First-principles data

r²SCAN+rVV10 run on Bi2MnSe4 in C2/m finished: avg. Bader vol. (Bi) = 23.9 Å3, avg. Bader vol. (Mn) = 12.8 Å3, avg. Bader vol. (Se) = 31.7 Å3
r²SCAN+U run on monoclinic Co3 Cu1 O16 P4 in Pm, monoclinic finished: avg. Bader vol. (Cu) = 9.3 Å3, avg. Bader vol. (Co) = 8.3 Å3, avg. Bader vol. (P) = 2.8 Å3, avg. Bader vol. (O) = 14.2 Å3
r²SCAN+U run on monoclinic Cl5 Cs1 Li1 U1 in C2/c, monoclinic finished: avg. Bader vol. (Cs) = 39.6 Å3, avg. Bader vol. (Li) = 3.9 Å3, avg. Bader vol. (U) = 21.8 Å3, avg. Bader vol. (Cl) = 37.8 Å3
r2SCAN meta-GGA run on tetragonal Al4 Ca1 Y5 in P4/mmm, tetragonal finished: avg. Bader vol. (Ca) = 20.1 Å3, avg. Bader vol. (Y) = 23.8 Å3, avg. Bader vol. (Al) = 30.9 Å3
r2SCAN meta-GGA run on monoclinic Na2 Np1 O6 Rb3 in C2/m, monoclinic finished: avg. Bader vol. (Rb) = 23.3 Å3, avg. Bader vol. (Na) = 8.9 Å3, avg. Bader vol. (Np) = 13.4 Å3, avg. Bader vol. (O) = 16.8 Å3
r²SCAN+rVV10 run on monoclinic Al2 Ca1 H16 N8 in Pc, monoclinic finished: avg. Bader vol. (Ca) = 12.8 Å3, avg. Bader vol. (Al) = 3.9 Å3, avg. Bader vol. (N) = 18.6 Å3, avg. Bader vol. (H) = 4.2 Å3
r2SCAN meta-GGA run on tetragonal Ga1 Nb1 Ta2 in P4/mmm, tetragonal finished: avg. Bader vol. (Ta) = 17.4 Å3, avg. Bader vol. (Nb) = 16.3 Å3, avg. Bader vol. (Ga) = 17.2 Å3
r2SCAN meta-GGA run on orthorhombic Al1 In5 Sr6 in Cmmm, orthorhombic finished: avg. Bader vol. (Sr) = 21.8 Å3, avg. Bader vol. (In) = 44.4 Å3, avg. Bader vol. (Al) = 42.2 Å3
r2SCAN meta-GGA run on monoclinic Co2 Fe8 Rh1 in C2/m, monoclinic finished: avg. Bader vol. (Fe) = 11.4 Å3, avg. Bader vol. (Co) = 11.9 Å3, avg. Bader vol. (Rh) = 16.1 Å3
r²SCAN+rVV10 run on rhombohedral Pb1 Sn1 Te2 in R-3m, rhombohedral finished: avg. Bader vol. (Pb) = 27.8 Å3, avg. Bader vol. (Sn) = 25.8 Å3, avg. Bader vol. (Te) = 39.1 Å3
r²SCAN+rVV10 run on triclinic Cl4 Gd1 Na1 in P-1, triclinic finished: avg. Bader vol. (Na) = 9.5 Å3, avg. Bader vol. (Gd) = 16.1 Å3, avg. Bader vol. (Cl) = 30.8 Å3
r²SCAN+rVV10 run on triclinic C10H7Cl2NO in P-1, triclinic finished: avg. Bader vol. (C) = 9.2 Å3, avg. Bader vol. (H) = 6.3 Å3, avg. Bader vol. (O) = 13.8 Å3, avg. Bader vol. (N) = 15.1 Å3, avg. Bader vol. (Cl) = 29.4 Å3
r²SCAN+rVV10 run on orthorhombic Br3 Cl1 S1 in Pmn2_1, orthorhombic finished: avg. Bader vol. (S) = 20.0 Å3, avg. Bader vol. (Br) = 33.5 Å3, avg. Bader vol. (Cl) = 31.1 Å3
r2SCAN meta-GGA run on hexagonal C2 S1 V4 Zn1 in P-6m2, hexagonal finished: avg. Bader vol. (V) = 9.0 Å3, avg. Bader vol. (Zn) = 18.1 Å3, avg. Bader vol. (C) = 11.0 Å3, avg. Bader vol. (S) = 15.9 Å3
r2SCAN meta-GGA run on monoclinic Ca2 Pd2 Sr3 in C2/m, monoclinic finished: avg. Bader vol. (Sr) = 28.1 Å3, avg. Bader vol. (Ca) = 26.0 Å3, avg. Bader vol. (Pd) = 52.4 Å3
r2SCAN meta-GGA run on tetragonal Cs1 Na2 O4 V1 in I-42m, tetragonal finished: avg. Bader vol. (Cs) = 32.4 Å3, avg. Bader vol. (Na) = 9.4 Å3, avg. Bader vol. (V) = 7.7 Å3, avg. Bader vol. (O) = 18.7 Å3